{"formula": "intermetallic WMo₇", "sg": "P2/m", "case": "strained +3.6% in shear between [001] and [010]", "xc": "PET-OMat-S (machine-learned potential)", "energy relative to the unstrained cell [meV/atom]": 6.884, "shear stress [GPa]": 3.865}
{"formula": "intermetallic TiTa₇", "sg": "P2/m", "xc": "DFT (r2SCAN)", "density [g/cm³]": 15.17, "mean distance to the nearest neighbour [Å]": 2.850, "lattice constant a [Å]": 2.850, "lattice constant b [Å]": 9.348, "lattice constant c [Å]": 5.479, "β of the conventional cell [°]": 99.82}
{"formula": "SnO2", "sg": "P6222", "case": "at 4 GPa", "xc": "DFT-PBE", "remark": "doubtful", "hole mass (harmonic mean over directions) [m_e]": 7.855}
{"formula": "Zr3Fe6Sn2C", "sg": "P-3m1", "xc": "SevenNet-l3i5 (machine-learned potential)", "volume [Å³ per atom]": 15.2}
{"formula": "intermetallic AuCuAl₄", "sg": "Cccm", "case": "-1.2% uniaxial deformation along [100]", "xc": "DFT-PBE", "density of states within about 0.4 eV of the Fermi level [states/eV per atom]": 0.349, "energy relative to the unstrained cell [meV/atom]": 0.525, "uniaxial stress, positive in tension [GPa]": -1.584}
{"formula": "In4Al2B2Sb3As5", "sg": "C2", "xc": "PET-OMAD-S+D3(BJ) (machine-learned potential)", "remark": "without LO-TO splitting", "highest zone-center phonon frequency [cm⁻¹]": 567}
{"formula": "platinum nickel germanide (PtNiGe₂)", "sg": "Pmc2₁", "case": "ε_biax = -2.4% in the (001) plane, all other strains zero", "xc": "PET-OMat-S (machine-learned potential)", "energy relative to the unstrained cell [meV/atom]": 16.42, "mean in-plane stress, positive in tension [GPa]": -7.721}
{"formula": "Ti3SiSe8", "sg": "C2/m", "case": "-1.6% biaxial strain in the (100) plane", "xc": "DFT-PBE", "density of states within about 0.4 eV of the Fermi level [states/eV per atom]": 0.341}
{"formula": "hafnium titanate (HfTiO₄)", "sg": "P6₃", "case": "at the lattice parameters of GeTiO₄", "xc": "DFT-PBEsol", "remark": "doubtful", "theoretical smallest direct gap [eV]": 4.499}
{"formula": "MgHgZnS3", "sg": "P3m1", "case": "-0.8% biaxial strain in the (0001) plane", "xc": "DFT-PBEsol", "remark": "doubtful", "mean electronic relative permittivity": 6.487, "long-wavelength refractive index (mean over directions)": 2.547}
{"formula": "In2AlGaO6", "sg": "Cm", "case": "-1.6% biaxial strain in the (001) plane", "xc": "DFT-PBEsol", "lattice constant a [Å]": 11.88, "lattice constant b [Å]": 3.118, "lattice constant c [Å]": 6.009, "density [g/cm³]": 6.333, "mean distance to the nearest neighbour [Å]": 1.923, "shortest distance from Ga to its first shell of neighbours [Å]": 1.821}
{"formula": "Sb₂SeTe₂", "case": "nanosheet", "xc": "DFT (r2SCAN)", "ionization potential [eV]": 5.04}
{"formula": "magnesium iron oxide (MgFeO₂)", "sg": "P4/mmm", "xc": "DFT-PBEsol", "formation energy [eV per atom]": -1.66}
{"formula": "cadmium mercury selenide (Cd₂HgSe₃)", "sg": "Imm2", "xc": "WC", "shear modulus (Hill average) [GPa]": 12.28, "Young's modulus (Hill average) [GPa]": 34.41, "Poisson's ratio (Hill average)": 0.401, "longitudinal speed of sound in a polycrystal [km/s]": 3.369, "transverse speed of sound in a polycrystal [km/s]": 1.371, "elastic Debye temperature [K]": 152.1}
{"formula": "titanium cobalt silicide (TiCoSi)", "sg": "P-62m", "case": "biaxially strained by -2.4% in the (11-20) plane", "xc": "DFT-PBE", "remark": "doubtful", "energy relative to the unstrained cell [meV/atom]": 17.19}
{"formula": "TiVSiGe", "sg": "Pmm2", "xc": "SevenNet-l3i5 (machine-learned potential)", "remark": "doubtful: it relaxed to a cell whose proportions differ from the given one's by over 8%", "lowest optical phonon at the zone centre (negative if imaginary) [cm⁻¹]": 71.43}